transition-state theory on optB88-vdW//r2SCAN+rVV10 run on bare Cu(111), reaction RuO4 → RuO3* + O* at a full inhibitor layer of pyrrole (bound by pyrrole → C4H4N* + ½ H2; 4.0 per nm²), 1.48 nm² cell, gas at 10 Pa (remark: not checked against measurements; its electronic state is in doubt; the inhibitors move aside, over an unknown barrier; with estimated vibrations) finished: Arrhenius activation energy E_a with the adsorbed state as initial state, T = 250 °C = 1.22 eV, log10 of the surface reaction rate constant relative to the adsorbed state, k in s⁻¹, T = 250 °C = 1.4, log10 of the reverse rate constant in s⁻¹ at 250 °C = 7.5, log10 of the forward rate per site in s⁻¹ at 250 °C, ignoring the reverse reaction = 1.4
transition-state theory on ωB97M-V//r2SCAN+rVV10 run on methylated amorphous SiO₂ with 2.8 Si-CH₃/nm² and 1.4 OH/nm² (model of SiOCH), reaction C4H10O3P* + H2 → BuPO3H2 + H* at a full inhibitor layer of butylphosphonic acid (bound by BuPO3H2 + OH* → PC4H10O3* + H2O; 0.7 per nm²), 1.45 nm² cell, gas at 10 Pa (remark: r2SCAN+rVV10 missed its lab check on layers' densities and losses; one patch of a glass that a learned potential made; the slab may have a lower form) finished: Arrhenius activation energy E_a with the adsorbed state as initial state, T = 250 °C = 1.89 eV, log10 of the surface reaction rate constant relative to the adsorbed state, k in s⁻¹, T = 250 °C = -7.8, log10 of the reverse rate constant in s⁻¹ at 250 °C = 5.1, E_A (Arrhenius) for volatile product desorption at 250 °C = 0.58 eV, log10 of the rate coefficient for desorption of the gaseous product in s⁻¹ at 250 °C = 12.5, base-10 logarithm of the reactive sticking coefficient, 250 °C = -20.9
transition-state theory on r2SCAN+rVV10 run on TiN(100) (clean surface), reaction WF6 → WF5* + F* at a full inhibitor layer of acetylacetone (enol) (bound by Hacac → C5H7O2* + ½ H2; 3.4 per nm²), less one molecule per cell,, 1.78 nm² cell, gas at 10 Pa (remark: not checked against measurements; from a constrained structure, not a true saddle; its electronic state is in doubt; the adsorbed precursor is ionized, so this holds only at about one per cell; the rate leaves out the wait in a deeper state, so may be far too fast; the top may be a constrained point on the way into the layer; with estimated vibrations) finished: Arrhenius activation energy E_a with the adsorbed state as initial state, T = 400 °C = 0.30 eV, log10 of the attempt frequency for reaction from the adsorbed state in s⁻¹ at 400 °C = 12.2, log10 of the surface reaction rate constant relative to the adsorbed state, k in s⁻¹, T = 400 °C = 9.9
transition-state theory on r2SCAN+rVV10 run on amorphous Si₃N₄ with 4.3 NH₂ and 4.3 NH per 100 Å² of surface, reaction N-H* + Hf(NMe2)4 → N-Hf(NMe2)3* + HNMe2 (Hf(NMe2)4 = tetrakis(dimethylamido)hafnium), 1.16 nm² cell, gas at 10 Pa (remark: this method missed its lab check on sticking probabilities; crowded by its periodic images; its edge-sharing tetrahedra may be unusually reactive; one patch of a glass that a learned potential made; the adsorbed molecule has a nearly broken bond; the slab has a lower form) finished: Arrhenius activation energy E_a with the adsorbed state as initial state, T = 250 °C = 0.24 eV, log10 of the attempt frequency for reaction from the adsorbed state in s⁻¹ at 250 °C = 13.1, log10 of the surface reaction rate constant relative to the adsorbed state, k in s⁻¹, T = 250 °C = 10.8
transition-state theory on ωB97M-V//r2SCAN+rVV10 run on a-HfO₂ slab with 6.7 surface OH per nm², reaction O-H* + WCl5 → O-WCl4* + HCl, 1.19 nm² cell, gas at 10 Pa (remark: r2SCAN+rVV10 missed its lab check on sticking probabilities; a higher saddle may lie on the way; includes a rearrangement of the surface; one patch of a glass that a learned potential made; other bonds change too; the saddle may be that of another motion; with estimated vibrations) finished: Arrhenius activation energy E_a with the adsorbed state as initial state, T = 250 °C = 0.89 eV, log10 of the surface reaction rate constant relative to the adsorbed state, k in s⁻¹, T = 250 °C = 3.4
transition-state theory on r2SCAN+rVV10 run on bare W(110), reaction HfCl4 → HfCl3* + Cl* at a full inhibitor layer of pentanenitrile (bound by BuCN → C5H8N* + ½ H2; 2.7 per nm²), 1.48 nm² cell, gas at 10 Pa (remark: not checked against measurements; from a constrained structure, not a true saddle; the top may be a constrained point on the way into the layer; with estimated vibrations) finished: Arrhenius activation energy E_a with the adsorbed state as initial state, T = 250 °C = 0.27 eV, log10 of the attempt frequency for reaction from the adsorbed state in s⁻¹ at 250 °C = 12.1, log10 of the surface reaction rate constant relative to the adsorbed state, k in s⁻¹, T = 250 °C = 9.4, log10 of the reverse rate constant in s⁻¹ at 250 °C = 5.5, log10 of the forward rate per site in s⁻¹ at 250 °C, ignoring the reverse reaction = 1.1
transition-state theory on optB88-vdW//r2SCAN+rVV10 run on a-TiO₂ slab with 4.1 surface OH per nm², reaction O-H* + RuCp2 → O-Ru(C5H5)* + CpH (RuCp2 = bis(cyclopentadienyl)ruthenium), 1.46 nm² cell, gas at 10 Pa (remark: r2SCAN+rVV10 missed its lab check on sticking probabilities; one patch of a glass that a learned potential made) finished: Arrhenius activation energy E_a with the adsorbed state as initial state, T = 250 °C = 1.44 eV, log10 of the surface reaction rate constant relative to the adsorbed state, k in s⁻¹, T = 250 °C = -2.3, log10 of the reverse rate constant in s⁻¹ at 250 °C = 12.5, base-10 logarithm of the reactive sticking coefficient, 250 °C = -8.3
transition-state theory on r2SCAN+rVV10 run on wurtzite CoO(0001) with 5.7 bridging OH per nm² (a model of cobalt's native oxide), reaction O-H* + Hf(NMe2)4 → O-Hf(NMe2)3* + HNMe2 (Hf(NMe2)4 = tetrakis(dimethylamido)hafnium) at a full inhibitor layer of acetic acid (bound by AcOH + OH* → C2H3O2* + H2O; 5.7 per nm²), less one molecule per cell,, 1.40 nm² cell, gas at 10 Pa (remark: not checked against measurements; with estimated vibrations) finished: Arrhenius activation energy E_a with the adsorbed state as initial state, T = 250 °C = 1.22 eV, log10 of the attempt frequency for reaction from the adsorbed state in s⁻¹ at 250 °C = 8.0, log10 of the surface reaction rate constant relative to the adsorbed state, k in s⁻¹, T = 250 °C = -3.8, log10 of the reverse rate constant in s⁻¹ at 250 °C = 5.3, base-10 logarithm of the reactive sticking coefficient, 250 °C = -15.9
transition-state theory on r2SCAN+rVV10 run on Mo (110), bare, reaction Mo(PhEt)2 → C16H19Mo* + H* (by C-H scission; Mo(PhEt)2 = bis(ethylbenzene)molybdenum) at a full inhibitor layer of bis(dimethylamino)dimethylsilane (bound by SiMe2(NMe2)2 → SiC6H17N2* + ½ H2; 2.0 per nm²), 1.54 nm² cell, gas at 10 Pa (remark: not checked against measurements; the inhibitors move aside, over an unknown barrier; with estimated vibrations) finished: Arrhenius activation energy E_a with the adsorbed state as initial state, T = 250 °C = 1.12 eV, log10 of the attempt frequency for reaction from the adsorbed state in s⁻¹ at 250 °C = 12.5, log10 of the surface reaction rate constant relative to the adsorbed state, k in s⁻¹, T = 250 °C = 1.7, log10 of the reverse rate constant in s⁻¹ at 250 °C = 2.5
transition-state theory on optB88-vdW//r2SCAN+rVV10 run on Ru (0001), bare, reaction HfCp(NMe2)3 → C11H22HfN3* + H* (by C-H scission; HfCp(NMe2)3 = (cyclopentadienyl)tris(dimethylamido)hafnium) at a full inhibitor layer of butylamine (bound by BuNH2 → C4H10N* + ½ H2; 2.5 per nm²), 1.57 nm² cell, gas at 10 Pa (remark: not checked against measurements; the inhibitors move aside, over an unknown barrier; with estimated vibrations) finished: Arrhenius activation energy E_a with the adsorbed state as initial state, T = 250 °C = 1.22 eV, log10 of the surface reaction rate constant relative to the adsorbed state, k in s⁻¹, T = 250 °C = -3.4, log10 of the reverse rate constant in s⁻¹ at 250 °C = 2.0, base-10 logarithm of the reactive sticking coefficient, 250 °C = -13.1
transition-state theory on rev-vdW-DF2//r2SCAN+rVV10 run on Cu2O(100) with 5.6 bridging OH per nm² (a model of copper's native oxide), reaction O-H* + Ta(NMe2)5 → O-Ta(NMe2)4* + HNMe2 (Ta(NMe2)5 = pentakis(dimethylamido)tantalum), 1.43 nm² cell, gas at 10 Pa (remark: this method missed its lab check on sticking probabilities) finished: Arrhenius activation energy E_a with the adsorbed state as initial state, T = 250 °C = 0.27 eV, log10 of the surface reaction rate constant relative to the adsorbed state, k in s⁻¹, T = 250 °C = 8.4, log10 of the reverse rate constant in s⁻¹ at 250 °C = 4.3, base-10 logarithm of the reactive sticking coefficient, 250 °C = -3.0
transition-state theory on r2SCAN+rVV10 run on m-ZrO₂(-111) hydroxylated with 4.5 bridging OH nm⁻², reaction Mo(C6H6)2 → Mo(C6H6)* + C6H6, 1.33 nm² cell, gas at 10 Pa (remark: this method missed its lab check on sticking probabilities; a lower path may exist; from a constrained structure, not a true saddle; with estimated vibrations) finished: Arrhenius activation energy E_a with the adsorbed state as initial state, T = 250 °C = 2.32 eV, log10 of the attempt frequency for reaction from the adsorbed state in s⁻¹ at 250 °C = 12.2, log10 of the surface reaction rate constant relative to the adsorbed state, k in s⁻¹, T = 250 °C = -10.1
transition-state theory on optB88-vdW//r2SCAN+rVV10 run on Pt (111), bare, reaction HfCl4 → HfCl3* + Cl* at a full inhibitor layer of ethanol (bound by EtOH → C2H5O* + ½ H2; 4.2 per nm²), less one molecule per cell,, 1.67 nm² cell, gas at 10 Pa (remark: not checked against measurements; a lower path may exist; from a constrained structure, not a true saddle; the inhibitors move aside, over an unknown barrier; with estimated vibrations) finished: Arrhenius activation energy E_a with the adsorbed state as initial state, T = 250 °C = 0.84 eV, log10 of the surface reaction rate constant relative to the adsorbed state, k in s⁻¹, T = 250 °C = 5.0, log10 of the reverse rate constant in s⁻¹ at 250 °C = 11.8, log10 of the forward rate per site in s⁻¹ at 250 °C, ignoring the reverse reaction = 4.1
transition-state theory on rev-vdW-DF2//r2SCAN+rVV10 run on a-Al₂O₃ slab with 7.2 surface OH per nm², reaction [C2H3O2]* + Mo(MeCp)(CO)2(NO) → [C2H3O2]Mo(MeCp)(CO)(NO)* + CO (Mo(MeCp)(CO)2(NO) = dicarbonyl(methylcyclopentadienyl)(nitrosyl)molybdenum) at a full inhibitor layer of acetic acid (bound by AcOH + OH* → C2H3O2* + H2O; 5.4 per nm²), 1.11 nm² cell, gas at 10 Pa (remark: not checked against measurements; from a constrained structure, not a true saddle; one patch of a glass that a learned potential made; the reference layer relaxed to a lower form; the slab has a lower form; with estimated vibrations) finished: Arrhenius activation energy E_a with the adsorbed state as initial state, T = 250 °C = 1.55 eV, log10 of the surface reaction rate constant relative to the adsorbed state, k in s⁻¹, T = 250 °C = -3.2, log10 of the reverse rate constant in s⁻¹ at 250 °C = 10.6, base-10 logarithm of the reactive sticking coefficient, 250 °C = -17.1
transition-state theory on optB88-vdW//r2SCAN+rVV10 run on pristine C54-TiSi₂(001), reaction HfCl4 → HfCl3* + Cl* at a full inhibitor layer of bis(dimethylamino)dimethylsilane (bound by SiMe2(NMe2)2 → SiC4H12N* + C2H6N*; 1.3 per nm²), 1.57 nm² cell, gas at 10 Pa (remark: not checked against measurements; from a constrained structure, not a true saddle; other bonds change too; the rate leaves out the wait in a deeper state, so may be far too fast; the slab has a lower form; the top may be a constrained point on the way into the layer; with estimated vibrations) finished: Arrhenius activation energy E_a with the adsorbed state as initial state, T = 250 °C = 0.20 eV, log10 of the surface reaction rate constant relative to the adsorbed state, k in s⁻¹, T = 250 °C = 11.6, log10 of the reverse rate constant in s⁻¹ at 250 °C = -13.1, base-10 logarithm of the reactive sticking coefficient, 250 °C = -2.5
transition-state theory on optB88-vdW//r2SCAN+rVV10 run on a-Ta₂O₅ slab with 4.7 surface OH per nm², reaction C2H3O2* + H2O → AcOH + OH* at a full inhibitor layer of acetic acid (bound by AcOH + OH* → C2H3O2* + H2O; 3.9 per nm²), 1.27 nm² cell, gas at 10 Pa (remark: r2SCAN+rVV10 missed its lab check on layers' densities and losses; includes a rearrangement of the surface; one patch of a glass that a learned potential made; the reference surface relaxed to a lower form; the slab has a lower form) finished: Arrhenius activation energy E_a with the adsorbed state as initial state, T = 250 °C = 0.11 eV, log10 of the surface reaction rate constant relative to the adsorbed state, k in s⁻¹, T = 250 °C = 11.6